## In4SbP3 [P-4m2], start: r²SCAN, carriers: holes
G0W0@r2SCAN, with spin-orbit coupling where it matters, at 300 K results
density-of-states mass of the holes by G0W0: 0.26 mₑ

## ZnAlAsSe [R3m], carriers: holes
HSE06 with spin-orbit coupling where it matters, at 300 K results
density-of-states mass of the holes in HSE06: 0.53 mₑ